Task: estimate the BEEF-vdW result for the neutral silicon vacancy in Ba$_{3}$SiCl$_{2}$ (space group Immm, No. 71) (30-atom simulation cell, with respect to the elemental phases) (remark: doubtful: it includes the strain energy of another functional's geometry).
Answer: formation energy 1.4 eV

Task: estimate the HSE06 hybrid DFT result for a neutral scandium-on-rhodium antisite defect in InCoRhSc (space group F$\bar{4}$3m, No. 216) (32-atom simulation cell, with respect to the elemental phases) (remark: doubtful: it includes the strain energy of another functional's geometry).
Answer: formation energy -1.1 eV

Task: estimate the HSE06 hybrid DFT result for the neutral rhodium vacancy in PtRh$_{3}$ (space group P6$_{3}$/mmc, No. 194) (24-atom host supercell, Pt-rich regime) (remark: doubtful: it includes the strain energy of another functional's geometry).
Answer: formation energy 1.0 eV

Task: estimate the r2SCAN meta-GGA result for a neutral copper interstitial in ordered In$_{0.2}$Ga$_{0.2}$Al$_{0.6}$As (space group Cm, No. 8) (30-atom simulation cell, with respect to the elemental phases).
Answer: formation energy 2.3 eV

Q: What does LAK give for a neutral Sn-on-Hf antisite in SnHf2MoS8 (space group C2/m) (24-atom cell, from the pure elements) (remark: doubtful: it includes the strain energy of another functional's geometry)?
A: The formation energy is 4.1 eV.

Q: What does HSE06 hybrid DFT give for a neutral Zn vacancy (next to 8 Sc and 6 Zn) in Sc4Zn3Si (space group R-3m) (32-atom cell, from the pure elements) (remark: doubtful: it includes the strain energy of another functional's geometry)?
A: The formation energy is 2.1 eV.

Task: estimate the BEEF-vdW result for the neutral germanium vacancy in CuHfGeSi (space group P4/nmm, No. 129) (32-atom simulation cell, with respect to the elemental phases) (remark: doubtful: it includes the strain energy of another functional's geometry).
Answer: formation energy 1.2 eV

Task: estimate the r2SCAN meta-GGA result for the neutral barium vacancy in Pt$_{2}$BaAs$_{2}$ (space group I4/mmm, No. 139) (30-atom simulation cell, with respect to the elemental phases).
Answer: formation energy 4.3 eV

Task: estimate the GGA-PBEsol result for the neutral nitrogen vacancy (site 3 of 4) in ordered Hf$_{1.5}$Zr$_{1.5}$NbN$_{4}$ (space group C2/m, No. 12) (48-atom simulation cell, with respect to the elemental phases) (remark: doubtful: it relaxed to a cell whose proportions differ from the given one's by over 8%).
Answer: formation energy 3.5 eV

Task: estimate the DFT-LDA result for a neutral Zr interstitial in Zr2C (space group P-3m1) (27-atom cell, C-rich) (remark: doubtful: it includes the strain energy of another functional's geometry).
Answer: formation energy 4.6 eV

Task: estimate the r2SCAN meta-GGA result for a neutral niobium-on-titanium antisite defect (next to 6 Nb and 8 Ti) in NbTi (space group I4/mmm, No. 139) (32-atom host supercell, Ti-rich regime).
Answer: formation energy -0.2 eV

Task: estimate the HSE06 hybrid DFT result for the neutral oxygen vacancy in AuRb$_{5}$O$_{2}$Po (space group P4/mmm, No. 123) (36-atom simulation cell, with respect to the elemental phases).
Answer: formation energy 3.3 eV

Q: What does HSE06 hybrid DFT give for a neutral copper interstitial in FeBaS$_{2}$O$_{8}$ (space group P$\bar{3}$, No. 147) (36-atom simulation cell, with respect to the elemental phases) (remark: doubtful: it includes the strain energy of another functional's geometry)?
A: The formation energy is 3.9 eV.

Q: What does DFT-LDA give for a neutral Zn vacancy in Cd3ZnO4 (space group Cmmm) (32-atom cell, from the pure elements) (remark: doubtful: it includes the strain energy of another functional's geometry)?
A: The formation energy is 4.5 eV.

Q: What does GGA-PBEsol give for the neutral zinc vacancy in ordered Cd$_{0.5}$Hg$_{0.25}$Zn$_{0.25}$S (space group P1, No. 1) (32-atom simulation cell, with respect to the elemental phases)?
A: The formation energy is 3.9 eV.

Task: estimate the vdW-DF result for a neutral aluminum-on-nickel antisite defect in AlCu$_{2}$Ni (space group I$\bar{4}$m2, No. 119) (32-atom simulation cell, with respect to the elemental phases) (remark: doubtful: it includes the strain energy of another functional's geometry).
Answer: formation energy 0.9 eV

Task: estimate the MACE-MPA-0 (machine-learned potential) result for a neutral Sr vacancy in SrNiGe3 (space group I4mm) (25-atom cell, from the pure elements).
Answer: formation energy 2.7 eV

Task: estimate the r2SCAN+SOC result for a neutral Cu-on-P antisite (site 1 of 3) in Sr2AgCu3P4 (space group P-4m2) (30-atom cell, from the pure elements) (remark: doubtful: it includes the strain energy of another functional's geometry).
Answer: formation energy 0.3 eV

Q: What does HSE06 hybrid DFT give for the neutral oxygen vacancy (site 7 of 8) in In$_{2}$Cd$_{3}$GeO$_{8}$ (space group Cm, No. 8) (28-atom simulation cell, with respect to the elemental phases) (remark: doubtful: it includes the strain energy of another functional's geometry)?
A: The formation energy is 3.0 eV.

Task: estimate the GGA-PBEsol result for the neutral lead vacancy in monoclinic CoPb$_{2}$TeO$_{6}$ (space group C2/m, No. 12) (30-atom simulation cell, with respect to the elemental phases).
Answer: formation energy 2.3 eV

Q: What does BEEF-vdW give for a neutral Mg vacancy (15-fold site) in CaMg6Cu6 (space group P6/mmm) (39-atom cell, from the pure elements) (remark: doubtful: it includes the strain energy of another functional's geometry)?
A: The formation energy is 1.4 eV.

Task: estimate the r2SCAN+D3(BJ) result for a neutral As vacancy (site 4 of 5) in Al2B4PAs5 (space group Cm) (36-atom cell, from the pure elements).
Answer: formation energy 2.7 eV

Q: What does GGA-PBEsol give for a neutral silver-on-tin antisite defect in SnIn$_{2}$Ag$_{5}$ (space group Pmmm, No. 47) (32-atom simulation cell, with respect to the elemental phases)?
A: The formation energy is -0.2 eV.

Task: estimate the HSE06 hybrid DFT result for a neutral silver-on-nickel antisite defect (site 1 of 3) in AgNi$_{4}$La$_{2}$P$_{3}$ (space group P$\bar{4}$m2, No. 115) (30-atom simulation cell, with respect to the elemental phases) (remark: doubtful: it includes the strain energy of another functional's geometry).
Answer: formation energy 1.1 eV